First-principles data

Task: estimate the GGA-PBEsol result for Be4IrAl (F-43m).
Answer: harmonic average of the effective mass of holes over crystal directions 0.290 m₀, modulus of rigidity (Hill average) 175.5 GPa, Young's modulus (Voigt–Reuss–Hill average) 402.7 GPa, elastic modulus C11 436.8 GPa and elastic modulus C12 67.25 GPa